First-principles data

the reaction Ni(CO)4(g) + 9 AlH(CH3)2(g) → NiAl3(s) + 6 Al(CH3)3(g) + 4 CO(g) + 9/2 H2(g) / RPBE//rev-vdW-DF2 (remark: this method missed its lab check, putting depositions too far uphill) / ΔE_elec of reaction -2.65 eV / free energy change of the reaction at 200 °C, 1 bar of each gas -4.52 eV / free energy change of the reaction at 300 °C, 1 bar of each gas -4.92 eV / free energy change of the reaction at 400 °C, 1 bar of each gas -5.30 eV
FeAl [Pm-3m], in tension along [100], other stresses relaxed / DFT (r2SCAN) (remark: a lower, probably false magnetic state was set aside; run without spin, though a magnetic state lies lower at the highest stress; past the first instability in r2SCAN) / smallest iron–iron separation at maximum stress between atoms that were neighbours at zero strain 2.7 angstrom / maximum Fe-Fe distance at maximum stress among pairs that are neighbors at zero strain 3.34 angstrom / smallest aluminum–aluminum separation at maximum stress between atoms that were neighbours at zero strain 2.7 angstrom / maximum Al-Al distance at maximum stress among pairs that are neighbors at zero strain 3.34 angstrom / minimum Fe–Al distance at maximum stress among atoms that are neighbors in the unstrained crystal 2.54 angstrom / max. Fe-Al interatomic distance at max. stress (zero-strain neighbor list) 2.54 angstrom
theta-aluminium oxide [C2/m, no. 12], Ga–H defect pair (Ga_Al–H_i), charge 0, spin 1/2, on the Al site with 4 O at a mean 1.77 Å, about C1 symmetry, nucleus: O with 1 H at 1.49 Å and 3 Al at 1.79 to 1.93 Å, 1.49 Å from the atom with the most spin / hybrid DFT (HSE06) (remark: this charge is never the stable one) / a_iso(¹⁷O) -145 MHz / ¹⁷O anisotropic hfi parameter (A∥ − a)/2 -32.0 MHz / ¹⁷O quadrupole coupling constant 0.61 MHz / EFG asymmetry parameter η 0.55 / net spin within the atom's Voronoi cell 0.194 electrons / s-orbital spin population in the atom's PAW sphere 0.017 electrons
a single Mn adatom at a B step (with a triangular microfacet) of Hf(0001) / transition-state theory on RPBE with PBEsol's prefactor (remark: the same calculation in r2SCAN+rVV10 missed its lab check on barriers; functionals disagree on its spin) / single-path hop rate of a step-attached adatom along the step foot at 25 °C 1.4e+10 s⁻¹ / single-path hop rate of a step-attached adatom along the step foot at 100 °C 4.1e+10 s⁻¹ / single-path hop rate of a step-attached adatom along the step foot at 250 °C 1.4e+11 s⁻¹
silicon-rich hydrogenated amorphous silicon nitride (SiN:H) with 13% H (modelled as Si52N56H16), one NH3 molecule, at one cell's bottleneck, centred 1.57 Å from the nearest atom of the undisturbed glass, closest contact H to H 1.31 Å / transition-state theory on r²SCAN+rVV10 (remark: not checked against measurements; the glass is a bond-switching model; bonds of the glass change; may hold only below about 10^5 Pa; for the intact gas, which may also react with the glass; the gas only turns or shifts at the saddle; a lower path may be missing; uncertain by an order of magnitude or more; a real film may be far more permeable) / decimal logarithm of the permeability P (mol m⁻¹ s⁻¹ Pa⁻¹) of that simulation cell in the dilute-gas limit at 25 °C -72.6
solid Cd(C6H12N2)(Me)2 (C6H12N2 has SMILES C1CN2CCN1CC2), molecular crystal, space group Pnma, 4 formula units per primitive cell / r²SCAN+rVV10//rev-vdW-DF2 (remark: the same calculation in rev-vdW-DF2 missed its lab check on differences between like compounds; melting and decomposition are ignored; a very soft mode may overstate the entropy and pressure) / log10 of the 25 °C saturation vapor pressure in Pa -4.8 / log10 of the 75 °C saturation vapor pressure in Pa -1.9 / log10 of the 125 °C saturation vapor pressure in Pa 0.3 / log10 of the 175 °C saturation vapor pressure in Pa 2.0 / T_subl at p_sat = 1 Torr 452 K
P on Si's site near the interface of SiO2 on Si(001) (model 3), 0.3 Å into the Si from interface 1 / TASK (remark: one site in one model; shallow levels aren't counted) / ground-state charge state in the p-type limit (E_F at the Si VBM) 1 e / stable defect charge at the n-type limit of the Si gap (E_F = E_CBM) 0.00 e
RuCp2 adsorbed on Ru(10-11) / optB88-vdW//rev-vdW-DF2 (remark: the same calculation in rev-vdW-DF2 missed its lab check on binding energies) / harmonic-oscillator adsorption free energy at 10 Pa, 200 °C -0.05 eV / harmonic-oscillator adsorption free energy at 10 Pa, 300 °C 0.20 eV
6-cation-layer CeO2(100) slab (fluorite, Fm-3m) in vacuum, with 3 HF taken up on each face per 29 Å² cell / one-shot HSE06 on r²SCAN+rVV10 orbitals and geometries (remark: not checked against measurements; some molecules are loosely bound and turn easily; sensitive to the arrangement of H; one-shot gaps come out too wide in this compound; the k-mesh can miss a band edge) / mean electron affinity of the two faces 3.83 eV / calculated E_gap (counting any surface states) 4.46 eV
a shorted capacitor of wurtzite Zn0.67Mg0.33O (0001) between Pd(111) electrodes, 8 cation planes thick, ordered alloy with zigzag chains of the rarer cation, fcc Pd strained to fit the film, abrupt single-domain model / PBEsol on r²SCAN+rVV10 geometries (remark: not checked against measurements; sensitive to spin) / out-of-plane internal field E_int in the film (positive if parallel to the polarization) 1.1 MV/cm
the transition state of the gas-phase oxidative addition NbCp(CO)3 + SiH2Cl2 → Nb(SiH2Cl)CpCl(CO)3, singlet path / ωB97X-D3(BJ) / abs(ν_imag) 105 1/cm / carbon–silicon interatomic distance for the additional bond joining the reactants 2.67 angstrom / Mayer bond index of the additional C–Si bond joining the two reactants 0.14 / net Hirshfeld charge on the first reactant moiety 0.08 e
4H-carborundum, Si-site vanadium adjacent to a missing Si atom, 4H polytype, charge -1, spin 1, on the hexagonal site of Si and the quasi-cubic site of Si, about Cs symmetry / r²SCAN on HSE06 geometries / summed spin population Σρ(C) 1.99 electrons / summed spin population Σρ(Si) 0.07 electrons / summed spin population Σρ(V) -0.06 electrons